{"formula": "GdPb", "sg": "P4/mmm, tetragonal", "case": "(101) surface plane", "xc": "r2SCAN", "surface energy [J/m2]": 0.73}
{"formula": "Ca2PF", "sg": "Pnma, orthorhombic", "xc": "HSE06", "calculated band gap [eV]": 1.68}
{"formula": "CuMg2V2O8", "sg": "P21/c, monoclinic", "xc": "derived from displacements and Berry phases for the dielectric response (r²SCAN+U)", "lowest polar vibration [cm⁻¹]": 130}
{"formula": "LuMoO4", "sg": "C2/c, monoclinic", "xc": "HSE06", "largest atomic moment [μB]": 0.46, "magnetisation [T]": 0.00, "lead of parallel spins over the best other order [meV per magnetic atom]": -4}
{"formula": "PuNi3-type ThFe3", "sg": "R-3m, rhombohedral", "xc": "r2SCAN", "density [g/cm³]": 10.13, "energy above competing phases [meV/atom]": 57, "cohesive energy [eV/atom]": 4.92, "states at Fermi level [per eV per atom]": 0.90}
{"formula": "Mg2Sn9O13", "sg": "C2/m, monoclinic", "xc": "r2SCAN", "magnetic moment [μB/atom]": 0.00}
{"formula": "SrPdIn6", "sg": "P4/mmm, tetragonal", "xc": "r²SCAN+rVV10", "density [g/cm³]": 7.17, "energy above competing phases [meV/atom]": 7, "cohesive energy [eV/atom]": 3.20, "states at Fermi level [per eV per atom]": 0.30}
{"formula": "TlSe-type thallium indium disulfide", "sg": "I4/mcm, tetragonal", "case": "temperature: 300, grain: 20, mass of: Tl, mass: 60.0", "xc": "Boltzmann equation in r²SCAN+rVV10, with Tl's mass set to 60", "mean width of the phonons, as a share of their frequency, at 300 K by the Boltzmann equation in r2SCAN, with one element's mass changed [%]": 8.04}
{"formula": "AgZn2GaTe4", "sg": "Cm", "xc": "r²SCAN+rVV10", "formation energy [eV/atom]": -0.38}
{"formula": "Cd2TeSe", "sg": "R3m", "xc": "Slack's formula on r²SCAN+D3's elastic constants", "lattice thermal conductivity at 300 K by Slack's formula [W/(m K)]": 1.2}
{"formula": "Cs3SCl", "sg": "Pnma, orthorhombic", "xc": "r2SCAN", "electronic permittivity by r2SCAN": 2.78}
{"formula": "KAlSb4", "sg": "Pnma, orthorhombic", "xc": "r2SCAN", "magnetic moment [μB/atom]": 0.00}
{"formula": "Mg3MoO6", "sg": "R-3, rhombohedral", "xc": "an independent-particle absorption spectrum (r²SCAN, shifted to HSE06's gap)", "Abbe number": 15.2, "long-wave birefringence by independent particles": 0.025, "spread of the onset of absorption between polarisations [eV]": 0.00, "long-wave refractive index by independent particles": 2.12, "electronic permittivity by independent particles": 4.49, "limiting solar efficiency of a film 50 nm thick [%]": 0.0}
{"formula": "Ti2Ta3B6", "sg": "Cmmm, orthorhombic", "xc": "r²SCAN, from the Fermi surface", "mean plasma frequency [eV]": 3.74}
{"formula": "InSbO4", "sg": "P21/c", "xc": "r2SCAN", "magnetic moment [μB/atom]": 0.00}
{"formula": "Sc4Co3Al16", "sg": "P4/mmm, tetragonal", "xc": "r2SCAN", "magnetic moment [μB/atom]": 0.00}
{"formula": "La5RhGa2", "sg": "I4/mcm, tetragonal", "xc": "r²SCAN+rVV10", "formation energy [eV/atom]": -0.50}
{"formula": "Bi2Te2Se", "sg": "R-3m, rhombohedral", "case": "temperature: 600, bands: hse06, doping: 19", "xc": "Boltzmann transport with scattering in proportion to the density of states (r²SCAN's bands fitted to HSE06's, with spin-orbit coupling)", "Seebeck coefficient with 10¹⁹ electrons per cm³ at 600 K, with scattering in proportion to the density of states [μV/K]": -276, "Seebeck coefficient with 10¹⁹ holes per cm³ at 600 K, with scattering in proportion to the density of states [μV/K]": 257}
{"formula": "InSbTe3", "sg": "R3m, rhombohedral", "xc": "r²SCAN+rVV10", "volume [Å³/atom]": 35.1}
{"formula": "Hf6ON2", "sg": "P-31m, trigonal", "xc": "r2SCAN", "plasma energy in r2SCAN [eV]": 2.66, "resistivity at 300 K of a square wire 8 nm wide in r2SCAN [μΩ cm]": 127.8, "phonon-limited resistivity at 77 K by Ziman's formula in r2SCAN [μΩ cm]": 15.85, "Drude lifetime of the electrons at 300 K in r2SCAN [fs]": 6.3, "rise of the phonon-limited resistivity with temperature at 300 K in r2SCAN [% per K]": 0.392, "ratio of the highest to the lowest resistivity by direction in r2SCAN": 1.03}
{"formula": "Pd5Al6", "sg": "P-3m1, trigonal", "case": "(11-20) surface plane", "xc": "r2SCAN", "work function [eV]": 4.77}
{"formula": "Cu3SiS4", "sg": "Pmn21, orthorhombic", "xc": "r2SCAN", "formation energy [eV/atom]": -0.53}
{"formula": "Cd2As3I", "sg": "C2/c, monoclinic", "xc": "Boltzmann equation in r²SCAN", "share of the lattice thermal conductivity that is tunnelling between modes at 300 K by the Boltzmann equation in r2SCAN [%]": 6.54, "ratio of the best direction's lattice thermal conductivity to the worst's at 300 K by the Boltzmann equation in r2SCAN": 1.40, "lattice thermal conductivity in its worst direction at 300 K by the Boltzmann equation in r2SCAN [W/(m K)]": 1.27, "mean width of the phonons, as a share of their frequency, at 300 K by the Boltzmann equation in r2SCAN [%]": 2.39, "mean lattice thermal conductivity in r2SCAN at 300 K [W/(m K)]": 1.51}
{"formula": "Zn5Te4Se", "sg": "P3m1", "xc": "G₀W₀@r²SCAN (with r²SCAN's spin-orbit coupling added)", "calculated least direct gap by G0W0 with spin-orbit coupling [eV]": 1.50, "calculated excess of the least direct gap over the band gap by G0W0 with spin-orbit coupling [eV]": 0.00}
{"formula": "Sc2N", "sg": "R-3m, rhombohedral", "xc": "r²SCAN+rVV10", "bulk modulus [GPa]": 108}
{"formula": "BaSn2O3", "sg": "C2/c, monoclinic", "xc": "at 0 K, the Pockels tensor", "largest clamped Pockels coefficient r [pm/V]": 0.00, "clamped n³r over the permittivity along the field in the best direction [pm/V]": 0.00, "largest clamped n³r [pm/V]": 0.00}
{"formula": "GeTe2", "sg": "I-42d", "xc": "HSEsol", "volume [Å³/atom]": 33.5}
{"formula": "V3B4", "sg": "Immm, orthorhombic", "case": "(015) surface plane", "xc": "r2SCAN", "surface energy [J/m2]": 3.31}
{"formula": "Hg2GeSe4", "sg": "I-4, tetragonal", "xc": "ensemble Monte Carlo (on r²SCAN's valleys corrected by HSE06)", "fall of the electrons' velocity between the field of its maximum and twice that field [%]": 27, "maximum drift velocity of electrons [10⁷ cm/s]": 1.43, "field at which electrons reach 90% of their maximum velocity [kV/cm]": 13, "electron mobility along the field by Monte Carlo [cm²/(V s)]": 990, "field at the electrons' peak velocity [kV/cm]": 17, "mean energy of electrons at 20 kV/cm [eV]": 0.424}
{"formula": "zircon-type ZrSiO4", "xc": "PBE0", "static dielectric constant": 12.0, "lab value": "static permittivity 12 (zircon, 293 K)"}
{"formula": "n = 3 Ruddlesden–Popper Sr4Ti3O10", "xc": "r²SCAN+rVV10, harmonic", "lowest optical phonon at Γ (negative if imaginary) by r2SCAN [cm⁻¹]": 73, "highest phonon at Γ without the LO shift by r2SCAN [cm⁻¹]": 748, "lowest phonon among the waves that double the cell (negative if imaginary) by r2SCAN [cm⁻¹]": -19, "most imaginary phonon (negative, or 0 if there is none) by r2SCAN [cm⁻¹]": -19, "top of the phonon spectrum by r2SCAN [cm⁻¹]": 842}
{"formula": "molybdic oxide-II", "sg": "P21/m, monoclinic", "xc": "r²SCAN+D4", "lattice thermal conductivity along a at 300 K by the Boltzmann equation in r2SCAN [W/(m K)]": 9.42, "lattice thermal conductivity along b at 300 K by the Boltzmann equation in r2SCAN [W/(m K)]": 12.74, "lattice thermal conductivity along c at 300 K by the Boltzmann equation in r2SCAN [W/(m K)]": 2.59, "share of the heat-carrying phonons' scattering that is by four-phonon collisions at 300 K by the Boltzmann equation in r2SCAN [%]": 10.9, "free path beyond which half of the heat is carried at 300 K by the Boltzmann equation in r2SCAN [nm]": 15.4, "mean lattice thermal conductivity with one isotope of each element at 300 K by the Boltzmann equation in r2SCAN [W/(m K)]": 8.22}